First-principles data

Within RPBE//rev-vdW-DF2, Ir(Me-amd)(CO)2* → Ir(CH3NC(CH3)NCH2)(CO)2* + H* on Ir(111) with 5.6 NH nm⁻² preadsorbed (1.61 nm² cell, Me-amd: N,N'-dimethylacetamidinate) (remark: the layer has a lower arrangement that the search missed; the layer rearranges into a higher form than its reference, and a lower one may exist; the search may have missed a lower arrangement of the layer) is found to have a transition-state energy relative to the gas-phase reactant of 1.54 eV and an E_TS(covered) − E_TS(clean), both relative to the gas phase of 1.73 eV. Within r2SCAN+rVV10//rev-vdW-DF2, the bond-breaking step RuCl2(CO)3* → RuCl(CO)3* + Cl* on zinc-precovered ruthenium (0001), 15.7 Zn nm⁻² (surface cell area 1.02 nm²) (remark: the same calculation in rev-vdW-DF2 missed its lab check on clean surfaces' barriers) is found to have a transition-state energy relative to the gas-phase reactant of -2.64 eV and an E_TS(covered) − E_TS(clean), both relative to the gas phase of 2.71 eV. H2O2* → 2 OH* on N(CH3)2-precovered Mo(110) (4.5 N(CH3)2/nm²) (surface cell area 1.12 nm²) was studied in rev-vdW-DF2 (remark: this method missed its lab check on clean surfaces' barriers; the layer rearranges into a higher form than its reference, and a lower one may exist; any barrier to entering the layer is left out; only an estimate, as no saddle converged; the top lies below the separated reactants or products), where its transition-state energy relative to the gas-phase reactant equals -0.39 eV. Within r2SCAN+rVV10//rev-vdW-DF2, the surface reaction SiH3Cl_ad → SiH3_ad + Cl_ad on Si-terminated WSi2(112) (tetragonal phase) in the presence of 16.9 coadsorbed F per nm² (surface cell area 1.24 nm²) (remark: the same calculation in rev-vdW-DF2 missed its lab check on clean surfaces' barriers; the layer has a lower arrangement that the search missed; the surface itself rearranges; the layer rearranges into a higher form than its reference, and a lower one may exist; may include a further rebuilding of the surface) is found to have a transition-state energy relative to the gas-phase reactant of 3.93 eV. the bond-breaking step BH3* → BH2* + H* on fluorine-precovered rhodium (111), 11.9 F nm⁻² (surface cell area 1.01 nm²) was studied in RPBE//rev-vdW-DF2 (remark: any barrier to entering the layer is left out), where its transition-state energy relative to the gas-phase reactant equals 0.26 eV.